Calculated properties

[transition-state theory on optB88-vdW//r²SCAN+rVV10] bare copper(111), reaction [I]* + HfCp(NMe2)3 → NMe2* + [I]Hf(C5H5)(NMe2)2 (HfCp(NMe2)3 = (cyclopentadienyl)tris(dimethylamido)hafnium) at a full inhibitor layer of iodoethane (bound by EtI → C2H5* + I*; 2.7 per nm²), 1.48 nm² cell, gas at 10 Pa (remark: not checked against measurements; from a constrained structure, not a true saddle; with estimated vibrations): decadic logarithm of the rate coefficient in s⁻¹ for reaction out of the adsorbed state at 250 °C = -5.5